TM run on Ti3PbO in Pm-3m finished: atomic volume = 15.1 Å^3/atom
PBEsol run on Ba6MgAu in I4/mmm finished: electronic DOS in a window of about ±0.2 eV centered on the Fermi energy = 1.226 states/eV per atom, G_Hill = 8.69 GPa, Young's modulus E in the Hill approximation = 21.50 GPa, elastic tensor component C11 = 24.28 GPa, elastic tensor component C12 = 11.24 GPa, elastic tensor component C13 = 7.70 GPa